{"formula": "Ge5Si2C", "sg": "P3m1", "case": "+1.5% uniaxial strain along [11-20], other dimensions held", "xc": "TASK", "D(E) averaged from about 0.2 eV below to about 0.2 eV above EF [states/eV per atom]": 0.054}